{"formula": "[WO(C6H4O2)2(OH)]− in water", "case": "distorted octahedral, singlet, ligand bound by 4 phenolic O; ligand, in any protonation state: catecholate", "xc": "B3LYP-D4/C-PCM with no outer waters", "d(O–H) of the most positively charged hydrogen [angstrom]": 0.971, "vibrational zero-point energy [kJ/mol]": 502.0, "CN_W": 6}
{"formula": "[GeOCl(OH)]²⁻ in aqueous solution", "case": "trigonal-pyramidal geometry, singlet state", "xc": "B3LYP-D4/C-PCM with no outer waters", "d(O–H) of the most positively charged hydrogen [angstrom]": 0.970, "vibrational zero-point energy [kJ/mol]": 39.6, "CN_Ge": 3}
{"formula": "[Ge(C2H4NO2)2(OH)3]− in water", "case": "octahedral, singlet, ligand bound by 2 amine N and 1 carboxyl O; ligand, in any protonation state: glycinate", "xc": "B3LYP-D4/C-PCM with no outer waters", "d(O–H) of the most positively charged hydrogen [angstrom]": 0.969, "vibrational zero-point energy [kJ/mol]": 479.8, "CN_Ge": 6}
{"formula": "[Sr(NO3)(OH)(H2O)6] dissolved in water", "case": "distorted dodecahedral, singlet, ligand bound by 1 O; ligand, in any protonation state: nitrate", "xc": "B3LYP-D4/C-PCM with no outer waters", "d(O–H) of the most positively charged hydrogen [angstrom]": 0.970, "vibrational zero-point energy [kJ/mol]": 452.7, "CN_Sr": 8}
{"formula": "[As(C2O4)(OH)2]− in water", "case": "seesaw, singlet, ligand bound by 2 carboxyl O; ligand, in any protonation state: oxalate", "xc": "B3LYP-D4/C-PCM with no outer waters", "d(O–H) of the most positively charged hydrogen [angstrom]": 0.972, "vibrational zero-point energy [kJ/mol]": 137.1, "CN_As": 4}
{"formula": "[Hg(HSO4)(H2O)5]⁺ cation in water", "case": "octahedral, singlet, ligand bound by 1 sulfuryl O, protonated at sulfuryl O; ligand, in any protonation state: sulfate", "xc": "B3LYP-D4/C-PCM with no outer waters", "d(O–H) of the most positively charged hydrogen [angstrom]": 0.972, "vibrational zero-point energy [kJ/mol]": 392.4, "CN_Hg": 6}
{"formula": "[Cr(C2H6NO)(H2O)4]²⁺(aq)", "case": "octahedral, quartet, ligand bound by 1 alcohol O and 1 amine N; ligand, in any protonation state: ethanolamine", "xc": "B3LYP-D4/C-PCM with no outer waters", "d(O–H) of the most positively charged hydrogen [angstrom]": 0.973, "vibrational zero-point energy [kJ/mol]": 500.0, "CN_Cr": 6}
{"formula": "[Sb(C6H5O7)(OH)3]− in water", "case": "octahedral, singlet, ligand bound by 1 alcohol O and 2 carboxyl O, protonated at carboxyl O; ligand, in any protonation state: citrate", "xc": "B3LYP-D4/C-PCM with no outer waters", "d(O–H) of the most positively charged hydrogen [angstrom]": 0.973, "vibrational zero-point energy [kJ/mol]": 416.9, "CN_Sb": 6}
{"formula": "[MoO(C5H7O2)(OH)2(H2O)] dissolved in water", "case": "distorted octahedral, doublet, ligand bound by 2 carbonyl O; ligand, in any protonation state: acetylacetonate", "xc": "B3LYP-D4/C-PCM with no outer waters", "d(O–H) of the most positively charged hydrogen [angstrom]": 0.970, "vibrational zero-point energy [kJ/mol]": 435.1, "CN_Mo": 6}
{"formula": "[Te(PO4)(OH)5]²⁻ in aqueous solution", "case": "octahedral, singlet, ligand bound by 1 phosphoryl O; ligand, in any protonation state: phosphate", "xc": "B3LYP-D4/C-PCM with no outer waters", "d(O–H) of the most positively charged hydrogen [angstrom]": 0.974, "vibrational zero-point energy [kJ/mol]": 221.4, "CN_Te": 6}
{"formula": "[MnI(H2O)5]⁺ cation in water", "case": "oct., spin mult. 6", "xc": "B3LYP-D4/C-PCM with no outer waters", "d(O–H) of the most positively charged hydrogen [angstrom]": 0.971, "vibrational zero-point energy [kJ/mol]": 315.4, "CN_Mn": 6}
{"formula": "[SbOF4(OH)]²⁻ in aqueous solution", "case": "singlet with an octahedral ligand arrangement", "xc": "B3LYP-D4/C-PCM with no outer waters", "d(O–H) of the most positively charged hydrogen [angstrom]": 0.971, "vibrational zero-point energy [kJ/mol]": 60.4, "CN_Sb": 6}
{"formula": "[Hf(C6H6NO6)(OH)(H2O)3] dissolved in water", "case": "dodecahedral, singlet, ligand bound by 1 amine N and 3 carboxyl O; ligand, in any protonation state: nitrilotriacetate", "xc": "B3LYP-D4/C-PCM with no outer waters", "d(O–H) of the most positively charged hydrogen [angstrom]": 0.972, "vibrational zero-point energy [kJ/mol]": 576.1, "CN_Hf": 8}
{"formula": "aqueous [Hf(C6H4O2)(H2O)6]²⁺", "case": "dodecahedral, singlet, ligand bound by 2 phenolic O; ligand, in any protonation state: catecholate", "xc": "B3LYP-D4/C-PCM with no outer waters", "d(O–H) of the most positively charged hydrogen [angstrom]": 0.972, "vibrational zero-point energy [kJ/mol]": 621.5, "CN_Hf": 8}